Computed values

According to r2SCAN+rVV10, HgCdSnSe4 in I-4 has an occupation n_5p per Sn atom of 2.1, an occupation n_4p per Se atom of 4.7 and a DOS-weighted average of E − E_VBM over occupied Se 4p states of -2.16 eV.
At the r2SCAN+rVV10 level, Cs8HI4Br3 in R-3m shows an occupation n_5p per Cs atom of 6.0, a DOS-weighted average of E − E_VBM over occupied Cs 5p states of -8.15 eV, an occupation n_1s per H atom of 1.6, a DOS-weighted average of E − E_VBM over occupied H 1s states of -0.04 eV, an occupation n_5p per I atom of 5.8 and a DOS-weighted average of E − E_VBM over occupied I 5p states of -1.61 eV.